Simulation summary

crystal & system & functional & remark & doping-induced valence band edge shift (aligned at the host cores) [eV] & fraction of spectral weight preserved at the valence band edge [%] & Se-projected weight of the valence-band edge [%] \\
\hline
SiGe (F-43m) with Se on 3.12% of the Ge sites (7.3×10²⁰ cm⁻³) & ordered alloy, periodic array of neutral dopants, at the undoped r2SCAN lattice, no spin-orbit coupling & r²SCAN & not checked against measurements; its carriers are neither clearly free nor bound & -0.096 & 97 & 1.8 \\